When Sc2InGa2 [P4/mbm] is calculated with r²SCAN, the nearest neighbours (Ga–Ga) is 2.47 Å, the nearest neighbours (In–Ga) is 2.74 Å and the nearest neighbours (Sc–Ga) is 2.86 Å.
When C8H2Br4S2 [C2/c] is calculated with r²SCAN+rVV10, the electrons per atom (filled shells, C 2p) is 3.0, the electrons per atom (filled shells, H 1s) is 0.7, the band centre from the valence band top (filled shells, H 1s) is -6.94 eV, the electrons per atom (filled shells, S 3p) is 3.8, the band centre from the valence band top (filled shells, S 3p) is -4.17 eV and the electrons per atom (filled shells, Br 4p) is 5.0.